First-principles data

VO2 (vanadium dioxide) [No. 12], at 300 K; r2SCAN+U; cubic force at classical thermal amplitudes (% of harmonic) 15; percentage of the inverse lifetime of heat-carrying phonons due to four-phonon collisions 4; percentage of lattice thermal conductivity from wave-like tunnelling 2
Cu3TaSe3S [R3m], at 300 K; r²SCAN; cubic force at classical thermal amplitudes (% of harmonic) 18; percentage of the inverse lifetime of heat-carrying phonons due to four-phonon collisions 10; percentage of lattice thermal conductivity from wave-like tunnelling 1